{"formula": "diarsenic triselenide", "sg": "C2/m, #12", "case": "Cu_As, at the 4i position with 6 Se nearest neighbours at 2.68 Å on average", "xc": "DD-RSH-CAM", "remark": "less sure for a partly filled d or f shell; a charge may not be stable; a lower state may be missing; this method missed its lab check", "trap level Et − Ev (4-/2-) [eV]": 0.90, "trap depth Ec − Et (4-/2-) [eV]": 0.04}
{"formula": "[Ce(C2H4NO2)(OH)(H2O)5]⁺ cation in water", "case": "distorted dodecahedral, doublet, ligand bound by 1 amine N and 1 carboxyl O; ligand, in any protonation state: glycinate", "xc": "ωB97M-V/SMD//B3LYP-D4 with no outer waters", "IAO net charge q(Ce) [e]": 1.38, "intrinsic atomic orbital charge on the glycinate ligand [e]": -0.56, "IAO charge per coordinated H2O (avg.) [e]": 0.14, "IAO partial charge of the OH ligand [e]": -0.53, "IAO charge on the most positive H [e]": 0.428, "spin population on Ce": 1.01}